formula; symmetry; functional; remark; result
BeB (beryllium boride); R-3m; DFT (PBE); -; "rigidity modulus 72 GPa; elastic modulus 192 GPa"
In2CrAsTe3; R3m; DFT (r2SCAN); the magnetic order is undecided; net magnetic moment μ 0.00 μB per atom